Simulation summary

crystal	space group	system	functional	remark	result
HfSe2Te2Ti	P3m1	-	optB86b-vdW	-	density of states within about 0.4 eV of the Fermi energy 0.346 states/eV per atom
hexagonal PtSn	-	substitutional Ag on the Pt site, 25% Ag	DFT (PBEsol)	-	density of states within about 0.4 eV of the Fermi energy 0.412 states/eV per atom
Rh3Si2	P-3m1	substitutional Co on the Rh site (12-fold site), 1 in 18	r²SCAN+rVV10	-	density of states within about 0.4 eV of the Fermi energy 0.232 states/eV per atom
Hf6NiSb2	P31m	substitutional In on the Sb site, 1 in 6	DFT (PBEsol)	-	density of states within about 0.4 eV of the Fermi energy 0.731 states/eV per atom
niobium diselenide	-	substitutional As on the Se site in a sheet, 5.56% As	optB88-vdW	doubtful: the cells may differ in a second way, such as a distortion that only some of them made, so their differences needn't come from the stated change	density of states within about 0.4 eV of the Fermi energy 0.657 states/eV per atom
Ti2CN	R-3m	P substituting for N, 14.3% P	DFT (PBE)	-	density of states within about 0.4 eV of the Fermi energy 0.332 states/eV per atom
L11 PtCu	R-3m	neutral Pt vacancy, 32-atom cell	DFT (PBEsol)	-	density of states within about 0.4 eV of the Fermi energy 0.548 states/eV per atom
Ge2MgSc	Amm2	-	DFT (PBE)	-	density of states within about 0.4 eV of the Fermi energy 0.459 states/eV per atom
gold	I4/mmm	under +1.6% of biaxial strain in the (001) plane	DFT (PBE)	doubtful: the k-mesh, or the interpolation on it, may be too coarse	density of states within about 0.4 eV of the Fermi energy 0.260 states/eV per atom
Co3FeNi3Pd	P-4m2	-	PW91	-	density of states within about 0.4 eV of the Fermi energy 1.132 states/eV per atom; spin polarization ratio near the Fermi energy -54.06 %; largest atomic spin magnetic moment 2.610 μB
ZrGeSi	F222	-	PW91	-	density of states within about 0.4 eV of the Fermi energy 0.340 states/eV per atom
CrN2Ti	P4/mmm	-	DFT (PBE)	-	density of states within about 0.4 eV of the Fermi energy 0.422 states/eV per atom; spin polarization ratio near the Fermi energy 3.95 %; largest atomic spin magnetic moment 2.141 μB
SnGeSi	P-3m1	P substituting for Si, 25% P	DFT (PBEsol)	doubtful	density of states within about 0.4 eV of the Fermi energy 0.152 states/eV per atom
B2InMnV	C2/m	-	DFT (PBE)	-	density of states within about 0.4 eV of the Fermi energy 0.700 states/eV per atom; spin polarization ratio near the Fermi energy 6.40 %; largest atomic spin magnetic moment 0.434 μB
Hf2CN	R-3m	Sn substituting for Hf, 7.14% Sn	DFT (PBE)	-	density of states within about 0.4 eV of the Fermi energy 0.231 states/eV per atom
N5Ti4Zr	R-3m	neutral native N interstitial, 40-atom cell	DFT (PBEsol)	-	density of states within about 0.4 eV of the Fermi energy 0.369 states/eV per atom
S2SbSe2Ta	P-6m2	neutral antisite Sb on the Se sublattice, 24-atom cell	DFT-LDA	-	density of states within about 0.4 eV of the Fermi energy 0.325 states/eV per atom
Ge2IrNi3Si2	I4mm	-	r2SCAN meta-GGA	-	density of states within about 0.4 eV of the Fermi energy 0.218 states/eV per atom
CIY	-	freestanding sheet	DFT-LDA	-	density of states within about 0.4 eV of the Fermi energy 0.259 states/eV per atom
Ni2GeSi	P21/m	neutral Ni-on-Ge antisite, 32-atom cell	DFT (PBEsol)	-	density of states within about 0.4 eV of the Fermi energy 0.414 states/eV per atom
LiMgPtSn	F-43m	substitutional Zn on the Mg site, 1 in 8	r2SCAN meta-GGA	-	density of states within about 0.4 eV of the Fermi energy 0.239 states/eV per atom
TaMoS4	P-6m2	neutral S vacancy (next to 3 Mo), 24-atom cell	PBE+D3(BJ)	-	density of states within about 0.4 eV of the Fermi energy 0.438 states/eV per atom
Au2CuSn3	P-3m1	substitutional Sb on the Sn site (site 1 of 3), 16.7% Sb	rSCAN	-	density of states within about 0.4 eV of the Fermi energy 0.364 states/eV per atom
Ca3Ga8	C2/m	-	DFT-LDA	-	density of states within about 0.4 eV of the Fermi energy 0.333 states/eV per atom
Al4Be5Fe2	C2/m	substitutional Li on the Be site (site 3 of 3), 1 in 15	DFT-LDA	-	density of states within about 0.4 eV of the Fermi energy 0.389 states/eV per atom
BaIr2P2	I4/mmm	-	DFT-LDA	-	density of states within about 0.4 eV of the Fermi energy 0.460 states/eV per atom
Au3Cd	Pm-3m	-	DFT (PBE)	doubtful	density of states within about 0.4 eV of the Fermi energy 0.328 states/eV per atom
Ga6N5P	P3m1	neutral interstitial Li, 36-atom cell	DFT (PBEsol)	-	density of states within about 0.4 eV of the Fermi energy 0.106 states/eV per atom
Pt3S2Se4	P3m1	-	PBE+D3(BJ)	-	density of states within about 0.4 eV of the Fermi energy 0.214 states/eV per atom
IrPtSi2(1 0 0)	Pmn21	3.5 Å film	rev-vdW-DF2	-	density of states within about 0.4 eV of the Fermi energy 0.625 states/eV per atom
CoFeNi	I4mm	substitutional Pt on the Co site, 1 in 9	DFT (PBE)	-	density of states within about 0.4 eV of the Fermi energy 1.073 states/eV per atom; spin polarization ratio near the Fermi energy -52.99 %; total spin magnetic moment of the cell 42.26 μB; largest atomic spin magnetic moment 2.591 μB
vanadium dioxide(R)	-	-	DFT (PBEsol)	-	density of states within about 0.4 eV of the Fermi energy 0.538 states/eV per atom; spin polarization ratio near the Fermi energy 71.43 %; largest atomic spin magnetic moment 1.016 μB